Calculated properties

Q: What does r2SCAN give for vacancy-mediated migration of Co in ruthenium aluminide in Pm3̄m, #221 (Ru-site substitutional–vacancy pair, vacancy also on the Ru site) (remark: not checked against measurements)?
A: The solute-vacancy binding energy (positive if they attract) is 0.01 eV.